Computed values

At the r2SCAN+rVV10 with HSE06 band edges level, O on P's site in Zn2Sn2As3P (space group C2) (in the growth that favours it most) (remark: further charges may be stable) shows a charge-state +1 formation energy (E$_{F}$ at the VB maximum) of 1.57 eV, a charge-state 0 formation energy (E$_{F}$ at the VB maximum) of 2.13 eV, a charge-state -1 formation energy (E$_{F}$ at the VB maximum) of 2.53 eV and a charge-state -2 formation energy (E$_{F}$ at the VB maximum) of 3.95 eV.